DFT results

| Crystal | Symmetry | System | Theory | Remark | E_f [eV] |
|---|---|---|---|---|---|
| Al7P4As3 | Cm | neutral Al vacancy (site 4 of 7), 42-atom cell, from the pure elements | PBEsol | doubtful | 5.16 |
| PbCdSn2Se4 | P-1 | neutral Se vacancy (next to 1 Cd, 2 Pb and 3 Sn), 32-atom cell, from the pure elements | r²SCAN | - | 2.04 |
| T2-Ta5B2Si | - | neutral Ta-site vacancy (4-fold site), 32-atom supercell, elemental reference states | rev-vdW-DF2 | doubtful: it includes the strain energy of another functional's geometry | 2.87 |
| Ru3CoNi2Al6 | Amm2 | neutral Ru vacancy (next to 8 Al, 1 Ni and 5 Ru), 24-atom cell, from the pure elements | PBEsol | - | 1.41 |
| cubic IrRuTaMg | F-43m | neutral Ir antisite on the Ru site, 32-atom supercell, elemental reference states | SG4 | doubtful | -0.10 |
| rhombohedral Al3Ga2 | R-3m | neutral Al self-interstitial, supercell of 65 atoms, under aluminum-rich conditions | LDA | doubtful: it includes the strain energy of another functional's geometry | 1.19 |
| tetragonal AlBaGeF | P4/nmm | neutral interstitial Cu atom, 32-atom supercell, elemental reference states | SCAN+rVV10 | doubtful: it includes the strain energy of another functional's geometry | 1.36 |
| cubic thorium(IV) sulfide (ThS2) | Fm-3m | neutral S-site vacancy, supercell of 48 atoms, under sulfur-rich conditions | HSE06 | doubtful: it includes the strain energy of another functional's geometry | 4.40 |
| hexagonal In3Zr5 | P63/mcm | neutral Zr-site vacancy (8-fold site), supercell of 32 atoms, under zirconium-rich conditions | LDA | doubtful: it includes the strain energy of another functional's geometry | 2.92 |
| tetragonal Cu5AgCo | I4mm | neutral Ag-site vacancy, 35-atom supercell, elemental reference states | r²SCAN | doubtful: the cells may be in different spin or electronic states, so their differences needn't come from the stated change | -0.14 |
| hexagonal AlWNb2C2 | P63mc | neutral W antisite on the Al site, 48-atom supercell, elemental reference states | PET-OMat-S (machine-learned potential) | - | 1.66 |
| rhombohedral Fe17Y2N3 | - | neutral Fe-site vacancy (site 3 of 4), 44-atom supercell, elemental reference states | r²SCAN+rVV10 | doubtful: it includes the strain energy of another functional's geometry | 2.71 |
| tetragonal HfY2P3 | I4/mmm | neutral Hf-site vacancy, 30-atom supercell, elemental reference states | PBEsol | - | 4.08 |
| tetragonal NiRu2Sc3 | P4/mmm | neutral interstitial H atom, 24-atom supercell, elemental reference states | r²SCAN | - | -0.67 |
| cubic PdPt6Mg | Fm-3m | neutral Pt-site vacancy, 32-atom supercell, elemental reference states | SG4 | doubtful: it includes the strain energy of another functional's geometry | 2.02 |
| tetragonal NbBaAs | P4/nmm | neutral Ba-site vacancy, 24-atom supercell, elemental reference states | r²SCAN+D3(BJ) | - | 2.46 |
| monoclinic AlIn3N3As | Pm | neutral In-site vacancy (site 3 of 3), 32-atom supercell, elemental reference states | OFR2 | doubtful: it includes the strain energy of another functional's geometry | 1.80 |
| cubic VTl2F6 | Fm-3m | neutral F self-interstitial, 36-atom supercell, elemental reference states | r²SCAN | doubtful: the reference from which the result counts may be unsound | -0.24 |
| BaSbGaS4 | P21/m | neutral S vacancy (site 2 of 3), 28-atom cell, from the pure elements | PBEsol | - | 1.74 |
| AuBe5-type Ni5U | - | neutral interstitial H atom, supercell of 24 atoms, under nickel-rich conditions | LDA | doubtful: it includes the strain energy of another functional's geometry | -0.32 |
| tetragonal ThCs2Br5I | I4mm | neutral I antisite on the Br site (5-fold site), 36-atom supercell, elemental reference states | PET-OMat-S (machine-learned potential) | - | 0.63 |
| ScPtZn | P31m | neutral Sc-on-Zn antisite, 27-atom cell, from the pure elements | PBEsol | - | -0.33 |
| tetragonal ScGeNbO6 | P42nm | neutral Ge-site vacancy, 36-atom supercell, elemental reference states | r²SCAN+D3(BJ)-ATM | - | 11.48 |
| CsMg2Cd2As3 | P4mm | neutral Cd vacancy, 32-atom cell, from the pure elements | MACE-MPA-0 (machine-learned potential) | - | 0.38 |